{"formula": "Al7BN8", "sg": "Cm", "case": "Sc on Al's site, an ordered alloy, on the 4b site with 4 N neighbours at a mean 1.90 Å", "xc": "HSE", "remark": "a charge may not be stable; a further charge may be stable", "highest stable charge [e]": 2}
{"formula": "2H-molybdenum ditelluride", "sg": "#194", "case": "Mo-site Li (Li_Mo)", "xc": "DD-RSH-CAM", "highest stable charge [e]": 0.00}
{"formula": "ordered Mg₀.₇₅Cd₀.₂₅Te", "sg": "#215", "case": "Mg-site Pd (Pd_Mg), an ordered alloy", "xc": "DD-RSH-CAM", "highest stable charge [e]": 1, "lowest stable charge [e]": -2}
{"formula": "orthorhombic SBT", "sg": "#36", "case": "O-site N (N_O), on the 8b site with 1 Ta neighbours at a mean 1.89 Å", "xc": "r2SCAN with HSE06 band edges", "remark": "a further charge may be stable; this method missed its lab check", "highest stable charge [e]": 5, "lowest stable charge [e]": -1}